First-principles data

Sb substituting for Mo (Sb$_{Mo}$) in hexagonal MoN$_{2}$V in P$\bar{6}$m2 (1 in 8) was studied in PBEsol (remark: doubtful: the average over energy may be far from the value at the Fermi level itself, and can even change the other way), where its DOS within ~0.4 eV of E$_{F}$ equals 0.507 states/eV per atom. Neutral antisite Al on the S sublattice (AlS) in hexagonal Al$_{2}$SSe in P$\bar{6}$m2 (72-atom cell) was studied in PBE+D3(BJ), where its average outward breathing displacement of the defect's nearest neighbours equals 0.390 Å and its largest atomic shift in the host crystal equals 0.490 Å. Within PBE, a neutral O vacancy defect (VO) (site 3 of 3) in orthorhombic HfO$_{8}$Zr$_{3}$ in Immm (24-atom cell) is found to have an average outward breathing displacement of the defect's nearest neighbours of 0.006 Å and a largest atomic shift in the host crystal of 0.048 Å. triclinic As$_{4}$GaIn$_{5}$N$_{2}$ in P1 was studied in MACE-MPA-0 (machine-learned potential), where its polycrystalline P-wave velocity equals 4.207 km s⁻¹, its S-wave velocity of the polycrystalline material equals 2.134 km s⁻¹ and its Debye temperature from elastic constants equals 249.9 K. Within LDA, neutral antisite Fe on the Bi sublattice (FeBi) in tetragonal BiFeO$_{2}$S in P4mm (30-atom cell) is found to have a computed largest E$_{g}$ near the Fermi energy of 0.322 eV and a computed gap between the highest occupied and lowest unoccupied levels of 0.322 eV. Within PBE+D3(BJ), a neutral Zr interstitial (Zr$_{i}$) in hexagonal SSeZr in P6$_{3}$mc (24-atom cell) is found to have a largest atomic shift in the host crystal of 0.153 Å. Within PBE+D3(BJ), Zr substituting for Bi (ZrBi) in orthorhombic BiCl$_{2}$CuS in Cmcm (25% Zr) is found to have a net spin magnetic moment per cell of 0.922 Bohr magnetons and a largest local magnetic moment (spin contribution) of 0.524 Bohr magnetons. A (11$\bar{2}$0)-oriented film of Al$_{2}$CTe (about 7 Å thick (on the ordered crystal's own axes), with S for the outermost Te) was studied in PBE, where its average nearest-neighbour interatomic distance equals 2.047 Å, its thickness d from the bottommost to the topmost atom equals 6.007 Å and its nearest-neighbour distance from a substitution site to the rest of the slab equals 2.208 Å. the (11$\bar{2}$0) hexagonal CGe$_{3}$ surface in P$\bar{6}$m2 (5.5 Å film) was studied in PBE+D3(BJ), where its work function equals 4.61 eV. the (11$\bar{2}$0) rhombohedral Pb$_{4}$S$_{3}$Se surface in R$\bar{3}$m (4.2 Å film) was studied in PBEsol, where its average nearest-neighbour interatomic distance equals 2.709 Å, its geometric slab thickness excluding atomic radii equals 2.046 Å and its shortest interatomic distance equals 2.690 Å. The (11-20) surface of Sn2SSe in R-3m (4.2 Å film) was studied in PBE, where its E$_{vac}$ − E$_{CBM}$ equals 3.53 eV. When NW (phase not stated) is measured, the work function is 5 eV. the (10$\bar{1}$0) hexagonal NW surface in P6$_{3}$mc (5.0 Å film) was studied in PBE, where its work function equals 4.94 eV.